{"compound": "(101) surface of α-cristobalite SiO₂ with 4.9 Q³ silanols/nm²", "system": "band of the antisymmetric C-H stretch of CH2 bonded to C and Si (mixed with the antisymmetric C-H stretch of CH2 bonded to two C; one mode per cell) at the reacting site after the step O-H* + Si(nPr)Cl3 → O-Si(nPr)Cl2* + HCl, 1.6 nm² supercell", "method": "PBEsol", "remark": "such values missed their lab check in r2SCAN+rVV10; the product may have lower forms", "wave number (harmonic) [cm-1]": 2975}
{"compound": "the aqueous cleavage of the Sn-O bond of Sn(OH)3-OGa(OH)2(H2O) (a cluster model of an oxide of In, Ga, Zn or Sn, such as IGZO or ITO) by HF2⁻", "system": "3 further explicit waters, etchant at 1 mol/L, a path on which the metal first binds the new group", "method": "ωB97M-V/C-PCM//B3LYP-D4", "remark": "this method missed its lab check; the change with temperature is unreliable; the metal has fewer neighbors than in many solids, so may react far more easily than its film; the metal may hold too few waters; ωB97M-V's barriers on metals are below measured ones; forms with a further bridge, which can be much lower, were left out", "log10 of the Eyring rate constant per bond (s⁻¹) at 80 °C and 1 M etchant": 5.1}
{"compound": "H/Si(111) (initially one H atop each surface Si) with 0.9 × 10¹⁴ cm⁻² of added HCl", "system": "recoil ejection of SiCl from the surface, single trajectory, recoil energy 9.623 eV, whole SiCl group kicked along the outward surface normal, 3 Si–Si bonds to the surface, group's Si atom 2.24 Å below the topmost atom, 1.15 nm² cell, 0 K", "method": "r2SCAN molecular dynamics", "vertical displacement of SiCl at 9.68 fs [Å]": 0.51, "vertical displacement of SiCl at 20.16 fs [Å]": 1.02, "vertical displacement of SiCl at 33.91 fs [Å]": 1.56, "vertical displacement of SiCl at 49.29 fs [Å]": 2.04, "vertical displacement of SiCl at 69.09 fs [Å]": 2.55, "vertical displacement of SiCl at 93.29 fs [Å]": 3.02}
{"compound": "gas-phase dissociative ionization e⁻ + GaHEt2 → GaHEt⁺ + C2H5 + 2 e⁻", "method": "r2SCAN-D4//ωB97X-D3(BJ)", "remark": "not checked against measurements", "thermochemical threshold at 0 K [eV]": 9.15}
{"compound": "HCl adsorbed on the clean AlN(10-10) surface", "system": "coverage 1.08 per nm², reacted: split into Cl (on Al) and H (on N), 1 Cl-H bond opened", "method": "r2SCAN+rVV10", "shortest adsorbate–surface Cl–Al distance [Å]": 2.14, "shortest adsorbate–surface H–N distance [Å]": 1.02}
{"compound": "H₂* + Cl* → HCl* + H* on Ru(0001) predosed to 6.9 Cl per nm²", "system": "1.02 nm² surface supercell", "method": "r2SCAN+rVV10//rev-vdW-DF2", "remark": "the same calculation in rev-vdW-DF2 missed its lab check on clean surfaces' barriers; an adsorbed state may be short-lived", "reverse Ea relative to isolated adsorbed products [eV]": 0.87}
{"compound": "aqueous In–N oxidation reaction between H₂O₂ and the InCl₂(H₂O)–NH₂ molecular cluster model of InN", "system": "multistep oxidation in 1 M etchant with 3 extra explicit solvent waters", "method": "ωB97M-V/SMD//B3LYP-D4", "remark": "this method missed its lab check; probably too high, as this functional overestimates saddles with a long O-O bond; the metal has fewer neighbors than in many solids, so may react far more easily than its film; the metal may hold too few waters; ωB97M-V's barriers on metals are below measured ones", "contribution of the gas-phase electronic energy to Δ‡G at T = 25 °C [kJ/mol]": 131.1, "implicit solvation contribution to the free energy barrier at 25 °C [kJ/mol]": 15.0, "contribution of the zero-point energy change to the free energy of activation at 25 °C [kJ/mol]": -6.3, "finite-temperature enthalpy correction to the Gibbs free energy barrier (without ZPVE) at 25 °C [kJ/mol]": -0.6, "activation entropy term −TΔS‡ at 25 °C [kJ/mol]": 2.0}
{"compound": "saddle-point configuration for an inward O hop at the Ir(111) surface", "system": "adsorbed oxygen at 5.2 atoms per nm² (3 per cell), only the most loosely bound atom going subsurface, between its most favorable sites on the surface and at most 2.15 Å below it", "method": "rev-vdW-DF2", "maximum host-atom displacement induced by all O atoms in the cell [Å]": 0.84, "elastic energy stored in the cell's host lattice by all its oxygen atoms [eV]": 2.77}
{"compound": "AlF overlayer on W(110)", "system": "1.14 nm² surface supercell", "method": "RPBE//rev-vdW-DF2", "remark": "not checked against measurements; lies above a mixture of thinner and denser layers in rev-vdW-DF2", "mean adsorption energy (per adsorbate, negative for favorable adsorption) at a surface density of 3.5 nm⁻² [eV]": -2.64, "mean adsorption energy (per adsorbate, negative for favorable adsorption) at a surface density of 5.3 nm⁻² [eV]": -2.58}
{"compound": "a 4-atom Au cluster on bare θ-TaN(0001), ending in Ta", "system": "unreacted with the surface", "method": "RPBE", "remark": "the same calculation in r2SCAN+rVV10 missed its lab check", "energy of the heaped or upright form less the flat-lying form [eV]": 0.94}
{"compound": "GaF₃(01-12) at its fivefold site", "system": "reaction Ga(acac)2* + F* + Hacac(g) → Ga(acac)3* + HF(g) at a top Ga atom (originally bonded to 5 F), surface unit cell of 2.01 nm²", "method": "rev-vdW-DF2//r2SCAN+rVV10", "remark": "not checked against measurements; a state may be metastable", "ΔE_rxn for the ligand-uptake step [eV]": 0.93}
{"compound": "Mo₃Al", "space_group": "Pm-3n", "system": "oxygen in an interstitial position, preferred site, O from H₂O with H₂ evolution", "method": "PBEsol on rescaled r2SCAN geometries", "remark": "not checked against measurements", "solution energy E_sol excluding zero-point energy [eV]": 2.58, "heat of solution with the ZPE correction calculated in r2SCAN [eV]": 2.39}
{"compound": "S at the fcc Cu Σ9 (221)[1-10] symmetric tilt GB", "system": "A = 0.77 nm² per solute", "method": "r2SCAN", "remark": "only its sign was checked against measurements", "change in Griffith work of interfacial separation per solute atom (Rice-Wang, negative if embrittling), solute kept at the site where cleavage finds it [eV]": -1.47, "areal change in separation energy caused by the solute, with no solute rearrangement to other sites on the fracture surface [J/m2]": -0.31}
{"compound": "F on O's site in amorphous In-Ga-Zn oxide (In:Ga:Zn = 1:3:2)", "system": "at an O site originally bonded to Ga at 1.84 Å, Zn at 1.88 Å, In at 2.22 Å", "method": "DD-PBE0", "remark": "a learned potential made the glass; not checked against measurements; one site in one model", "energy change on filling the oxygen vacancy from ½F₂ (charge 0 before and +1 after, Fermi level at the conduction band edge, negative if favourable) [eV]": -3.74, "energy change on filling the oxygen vacancy from ½F₂ (charge +2 before and +1 after, Fermi level at the conduction band edge, negative if favourable) [eV]": -5.48}
{"compound": "hydrogen at the coincidence interface of copper (111) with silicon-terminated 3C-SiC(111)", "system": "areal solute density 1/0.72 nm⁻², commensurate 13:9 surface cells, θ = 13.9°, ε(SiC) = -1.4%, -1.4%", "method": "PBEsol", "remark": "the same calculation in r2SCAN missed its lab check; an idealized interface, with no sites tried inside the SiC; the conductor would break within itself first", "Rice-Wang ΔW_sep per solute, solute retained on the cleaved Cu surface (< 0 embrittling) [eV]": -0.55}
{"compound": "InAs", "system": "zirconium-on-indium substitution, defect charge +1, carrier-phonon scattering not included", "method": "PBEsol (partly with r2SCAN force constants) + T-matrix and Boltzmann transport", "remark": "the same calculation in r2SCAN missed its lab check on dopants that give free carriers; the defect's scattering is probably a little low; the host's gap nearly or wholly closes in this functional", "κL at 300 K with 1 × 10¹⁷ defects/cm³ [W/mK]": 20.8, "κL at 300 K with 1 × 10¹⁸ defects/cm³ [W/mK]": 20.6, "lattice heat conductivity for 1 × 10¹⁹ defects per cubic centimeter at 300 K [W/mK]": 18.7, "lattice contribution to the thermal conductivity at 300 K with 1 × 10²⁰ defects per cm³ [W/mK]": 12.1, "lattice thermal conductivity κL (300 K, 1e21 defects/cm³) [W/mK]": 5.65}
{"compound": "Si dangling bond bonded to two O atoms and one Si atom near the interface between SiO₂ and Si(001) in model 2", "system": "0.9 Å into the amorphous SiO2 from interface 1, total charge +1, reaction: Si-H + H on an anion → bare Si + H2", "method": "HSE06 + transition-state theory with a kT/h prefactor", "remark": "one path at one site in one model; the bonds that change differ from those named; the reactants have a lower arrangement; this method missed its lab check", "log10 of the ZPE-corrected forward rate constant in s⁻¹ at 125 °C": 10.2, "log10 of the ZPE-corrected forward rate constant in s⁻¹ at 400 °C": 11.5}
{"compound": "gas-phase dissociative ionization e⁻ + Ru(cod)(CO)2 → Ru(cod)(CO) + CO⁺ + 2 e⁻", "system": "cod: 1,5-cyclooctadiene", "method": "r2SCAN-D4//ωB97X-D3(BJ)", "remark": "not checked against measurements", "thermochemical threshold at 0 K [eV]": 15.87}
{"compound": "m-HfO₂", "system": "carbon-on-oxygen substitution neighboring a carbon-on-oxygen substitution, net charge -1, O site (CN = 4) + O site (CN = 3), symmetry C1", "method": "PBEsol at r2SCAN's lattice", "C–C bond length at the defect [Å]": 1.466}
{"compound": "L12 Al₃Lu", "space_group": "Pm-3m", "method": "PBEsol + Boltzmann transport with electron-phonon scattering", "remark": "the same calculation in r2SCAN missed its lab check", "phonon contribution to the electrical resistivity at 295 K [uOhm cm]": 7.38, "electron mean free path λ at 295 K, from the ρλ product and the phonon-limited resistivity [nm]": 17.1}
{"compound": "gas-phase formation of TaH(CH₃)₂Cl₂ and AlH₂(CH₃) from Ta(CH₃)₃Cl₂ and AlH₃ via ligand exchange", "method": "ωB97X-D3(BJ)", "entropy of reaction at 298 K and 1 bar [J/(mol K)]": 32.3, "ZPE contribution to the enthalpy of reaction [kJ/mol]": 3.7}
{"compound": "gaseous CN", "system": "name: cyano radical", "method": "PBE0-D3(BJ)//ωB97X-D3(BJ)", "first adiabatic ionization energy [eV]": 13.91}
{"compound": "wurtzite GaN with 4.17% Li and 8.33% Ti on the cation sublattice", "system": "fully relaxed, single Ga₄₂Ti₄Li₂N₄₈ SQS", "method": "PBEsol", "remark": "not checked against measurements", "squared thickness-mode coupling factor k_t² [%]": 1.7}
{"compound": "an interstitial O2 molecule in amorphous In-Zn oxide (In:Zn = 1:3)", "method": "HISS", "remark": "a learned potential made the glass; not checked against measurements, and a related check on crystals missed", "standard deviation of the defect transition level between charge states 0 and -2 across sites neighbouring voids [eV]": 0.20, "standard deviation of the defect transition level between charge states 0 and -1 across sites neighbouring voids [eV]": 0.38, "standard deviation of the defect transition level between charge states -1 and -2 across sites neighbouring voids [eV]": 0.14}
{"compound": "gas-phase dissociation InCl2(dmae)⁺ (rearranged) → InCl(dmae)⁺ + Cl", "system": "dmae: 2-dimethylaminoethoxo", "method": "ωB97M-V//ωB97X-D3(BJ)", "remark": "not checked against measurements", "dissociation energy (T = 0 K) [eV]": 1.99}
{"compound": "gas-phase reaction TeH(iBu) → TeH2 + Me2C=CH2", "method": "transition-state theory on ωB97M-V//PBE0-D3(BJ)", "remark": "not checked against measurements; spin-contaminated", "common logarithm of the unimolecular rate coefficient in the high-pressure limit (s⁻¹), 200 °C": -8.2, "common logarithm of the unimolecular rate coefficient in the high-pressure limit (s⁻¹), 300 °C": -4.1, "common logarithm of the unimolecular rate coefficient in the high-pressure limit (s⁻¹), 400 °C": -1.3}
{"compound": "pseudomorphically strained Ag thin film on an adsorbate-free Ti-terminated TiN(111) substrate", "system": "3-ML overlayer", "method": "r2SCAN+rVV10", "remark": "the slab's magnetism may be an artefact", "work function Φ [eV]": 4.33, "shortest bond from the contact layer to a substrate Ti atom [Å]": 2.87, "Bader atomic charge averaged over the first layer [e]": -0.45, "layer-resolved Hirshfeld spin moment per atom of the top layer, absolute value [μ_B]": 0.00, "d-band center (εd) of the topmost layer relative to EF [eV]": -4.28}
{"compound": "β-Si₃N₄", "system": "native silicon interstitial, spin magnetic moments of 1 and 0 μB in charge states -1 and -2, respectively", "method": "HSE06", "remark": "such values missed their lab check", "lattice relaxation energy in charge state -1, starting from the relaxed structure of charge state -2 [eV]": 1.58, "Huang–Rhys factor S for relaxation in charge state -1 from the geometry of charge state -2": 42, "ħω_eff, charge state q = -1, along the -1/-2 configuration coordinate [meV]": 34, "lattice relaxation energy in charge state -2, starting from the relaxed structure of charge state -1 [eV]": 0.92, "Huang–Rhys factor S for relaxation in charge state -2 from the geometry of charge state -1": 23, "ħω_eff, charge state q = -2, along the -1/-2 configuration coordinate [meV]": 34}
{"compound": "gas-phase abstraction Ir(EtCp)(cod) + CH3 → Ir(cyclo[C(CH2CH2)CHCHCHCH])(cod) + CH4", "system": "cod: 1,5-cyclooctadiene", "method": "r2SCAN-D4//ωB97X-D3(BJ)", "remark": "the same calculation in ωB97M-V missed its lab check on activation energies", "activation enthalpy at 298 K relative to the separated reactants on the doublet surface [kJ/mol]": 40.2}
{"compound": "S-substitutional H in freestanding ML 1T-SnS₂", "method": "r2SCAN+rVV10", "remark": "a lower bound, as the guest's own compounds aren't counted; not checked against measurements", "formation energy in charge state 0, Sn-rich conditions, with H in equilibrium with H₂ gas [eV]": 1.54, "formation energy in charge state 0, S-rich conditions, with H in equilibrium with H₂ gas [eV]": 2.23}
{"compound": "amorphous InGaZnO4 of low density (5.24 g/cm³)", "system": "O atom (neighbours Ga at 1.93 Å (which has 5 O), Zn at 1.97 Å (4 O), In at 2.18 Å (5 O), In at 2.34 Å (4 O); 4.65 Å from the defect) at an O vacancy holding one H (charge 0; as H on metal; the missing O was bonded to 1 In, 1 Ga and 1 Zn; nearest metals Ga at 1.7 Å, Zn at 1.9 Å, Zn at 2.9 Å, In at 3.1 Å and In at 3.6 Å)", "method": "LAK on r2SCAN geometries", "remark": "not checked against measurements; a learned potential made the glass; it may ionize in a larger cell", "Fermi contact coupling A_iso of ¹⁷O [MHz]": -55.4, "smallest-magnitude ¹⁷O A-tensor principal component [MHz]": -48.5, "¹⁷O hyperfine principal value (intermediate in magnitude) [MHz]": -48.8, "largest-magnitude ¹⁷O A-tensor principal component [MHz]": -68.9}
{"compound": "Si–Cl bond-breaking reaction of SiCl₃-Cl with HF in water", "system": "3 added explicit waters, c(etchant) = 1 mol/L, along the associative path", "method": "DLPNO-CCSD(T)/CBS//B3LYP-D4 plus ωB97M-V/SMD solvation", "remark": "this method missed its lab check; the change with temperature is unreliable", "log10 of the Eyring rate constant per bond (s⁻¹) at 80 °C and 1 M etchant": 1.2}